Calculations on indium-doped HfO2 in the polar Pca2_1 phase, In on 6.25% of cation sites with compensating V_O on 1.56% of O sites ((001) epitaxial film, biaxial strain of 0%, alloy modelled by one Hf30In2O63 SQS, spatially uniform switching where the spacer layers turn polar and the polar layers turn into spacers) with LDA (remark: not checked against measurements) yield a switching barrier Eb of 65.0 meV per formula unit, an energy of the switched state relative to the initial state, with the dopant sites unchanged of 9.8 meV per formula unit and a spontaneous polarization Ps (half the switched charge along c) of 53.0 μC/cm².
With r2SCAN, we obtain for an O atom (bonded to 3 In and 1 Zn; to 2 In and 1 Zn without the defect; 3.60 Å from the defect) at an O vacancy holding two H (charge +2; as one H on metal and a hydroxyl; the missing O was bonded to 4 In; nearest metals In at 2.1 Å, In at 2.3 Å, In at 2.5 Å, In at 2.6 Å and Ga at 3.3 Å) in amorphous In-Ga-Zn oxide (In:Ga:Zn = 4:1:1) (remark: such values missed their lab check; a learned potential made the glass) an oxygen-17 quadrupolar coupling C_Q of 3.60 MHz and a η (EFG) of 0.89.
With HSE06, we obtain for C_{i} in monoclinic ZrO2 (total magnetization (μB): 1 for q = -1, 0 for q = -2, metastable minimum for q = -1) (remark: one charge is never the lowest (negative U); the host also self-traps holes; such energies were too low in their lab check) a vertical emission energy for radiative hole capture at charge state -2 of 2.13 eV and a Franck-Condon photoionization energy for hole release from charge -1 of 4.32 eV.
With LAK on r²SCAN geometries, we obtain for a Zn atom (bonded to 4 O; 2.82 Å from the defect) at an O vacancy holding one H (charge +1; as H on metal; the missing O was bonded to 1 In and 3 Zn; nearest metals Zn at 2.1 Å, Zn at 2.2 Å, Zn at 2.4 Å, In at 2.4 Å and Zn at 3.1 Å) in amorphous In-Zn mixed oxide with a molar In-to-Zn ratio of 1:5 (remark: such values missed their lab check; a learned potential made the glass; the sign means little, as η is near 1) a nuclear quadrupole coupling constant C_Q of ⁶⁷Zn of 17.5 MHz.
With r²SCAN on r²SCAN+rVV10 geometries, we obtain for Cl-doped 2H-MoS2 (P63/mmc) with 1% of S sites substituted (3.7×10²⁰ cm⁻³) (bulk vdW solid, neutral dopant array, undoped-host lattice parameters from r2SCAN+rVV10, site point group m, SOC off) (remark: not checked against measurements; another form is close in energy, and other methods may prefer it; one dopant per cell can't show mixed charge states) a free carriers per dopant in the host bands of 0.00.
With PBEsol, we obtain for an open-type step running in the [11-2] direction on the (111) facet with titanium termination of titanium nitride TiN (#225) (step one layer high on the unreconstructed (7 11 9) vicinal surface (terrace width 13.4 Å), edge termination lowest in PBEsol energy at midway μ, least-coordinated atom Ti, 3-fold, N-rich by 1 atom per period relative to bulk and terrace stoichiometry) a decrease in step formation energy per step period upon structural relaxation of 630 meV, a total coordination deficit per step period relative to the terraces (r_cut = 2.53 Å) of 0.00, a periodicity L along the step direction of 5.16 angstrom and a height difference between adjacent terraces of 2.43 angstrom.
With r²SCAN on HSE06 geometries, we obtain for Mo on Ti's site in rutile TiO2 (P42/mnm) (charge -1, spin 3/2, about D2h symmetry, nucleus: Mo with 6 O at 2.05 to 2.06 Å, part of the defect and with the most spin) a site spin magnetisation (Voronoi-cell integration) of 2.012 electrons.
With a collision-limit estimate on ωB97M-V//PBE0-D3(BJ), we obtain for the gas-phase reaction In(NMe2)(OiPr)2 → In(OiPr)2 + NMe2 (remark: not checked against measurements) a common logarithm of an upper bound on the high-pressure-limit rate constant in s⁻¹ at 300 °C of -1.1 and a common logarithm of an upper bound on the high-pressure-limit rate constant in s⁻¹ at 400 °C of 2.0.